We ran harmonic transition-state theory on RPBE//rev-vdW-DF2 on the reaction Si2H6* → 2 SiH3* on Mo(110) precovered with 10.7 F per nm² (1.12 nm² cell) (remark: the layer has a lower arrangement that the search missed; any barrier to entering the layer is left out; only an estimate, as no saddle converged; further bonds break past the saddle) and found that its log10 of the reactive sticking probability at 300 °C, assuming no blocking by the layer is -14.5.
When the gas-phase dissociation MgEt(NH2) → Mg(NH2) + C2H5 is calculated with r2SCAN-D4//ωB97X-D3(BJ) (remark: not checked against measurements), the bond dissociation energy (BDE) at 0 K is 2.10 eV.